Calculated properties

When a loss peak (mostly the O-H stretch of hydrogen-bonded OH bonded to two Hf; the 3rd highest in wavenumber of 3 such) in the infrared difference spectrum (after less before, reacting groups only, field normal to the surface, 20 cm-1 line width) of the step O-H* + (O)2HfCl2* → (O)3HfCl* + HCl (earlier: HfCl4 binds at O-H and loses Cl as HCl, then the grafted group loses Cl as HCl to another O-H; one surface proton had also moved) on hydroxylated m-HfO₂(001) surface at a bridging OH coverage of 7.6 nm⁻² (A_cell = 1.1 nm²) is calculated with r2SCAN+rVV10 (remark: not checked against measurements; the product may have lower forms), the equivalent single-line IR intensity of the bleach (peak-height basis, per cell) is 1.3 km/mol.
When a loss peak (mostly the umbrella of CH3 bonded to O) in the infrared difference spectrum (after less before, reacting groups only, field normal to the surface, 20 cm-1 line width) of the step OMe* → H2C=O* + H* (earlier: OMe is adsorbed alone) on bare Mo(110) (1.1 nm² cell) is calculated with r2SCAN+rVV10 (remark: not checked against measurements; the product may have lower forms), the equivalent single-line IR intensity of the bleach (peak-height basis, per cell) is 3.9 km/mol.
When a loss peak (mostly the antisymmetric deformation of CH3 bonded to N; the lower in wavenumber of 2 such) in the infrared difference spectrum (after less before, reacting groups only, field normal to the surface, 20 cm-1 line width) of the step O-H* + O-SiMe2(NMe2)* → (O)2SiMe2* + HNMe2 (earlier: SiMe2(NMe2)2 binds at O-H and loses NMe2 as HNMe2) on a-InGaZnO₄ terminated by OH at an areal density of 6.9 nm⁻² (A_cell = 1.2 nm²) is calculated with r2SCAN+rVV10 (remark: not checked against measurements; one small patch, and a learned potential made the glass; the product may have lower forms), the equivalent single-line IR intensity of the bleach (peak-height basis, per cell) is 3.1 km/mol.